Calculations on PbHg<sub>2</sub>MgTe<sub>2</sub>S<sub>2</sub> (C2) with HSE (remark: doubtful: it includes the strain energy of another functional's geometry) yield a mixing enthalpy with respect to I-4 PbHg<sub>2</sub>MgTe<sub>4</sub> and I-4 PbHg<sub>2</sub>MgS<sub>4</sub> of 8.981 meV/atom.